Simulation summary

Task: estimate the LAK on r2SCAN geometries result for an In atom (bonded to 4 O at 2.05 to 2.11 Å) in low-density amorphous structure of InGaZnO₄ at 5.53 grams per cubic centimetre (sample 3, generated by quenching, no defect introduced) (remark: such values missed their lab check, which had only other elements; a learned potential made the glass).
Answer: quadrupole coupling C_Q of ¹¹⁵In -135 MHz